DFT results

HSE06 hybrid DFT predicts that ordered BaSi$_{0.75}$Ge$_{2.25}$ (#8) has a density of states within about 0.4 eV of the Fermi level of 0.321 states/eV per atom.

PET-OMAD-S (machine-learned potential) gives Cd$_4$MgS$_3$Te$_2$ (#8) a volume of 28.0 Å³ per atom.

DFT (PBEsol) gives SnCu$_4$Ni$_2$Sb$_7$ (#6) a theoretical band gap of 0.00 eV.

HSE06 hybrid DFT predicts that the point defect Ge$_{Ga}$ (site 2 of 3) in Ga$_4$PdPt$_3$Y$_2$ (#21) (substituted fraction x = 1/12) has a substitution energy of 0.18 eV.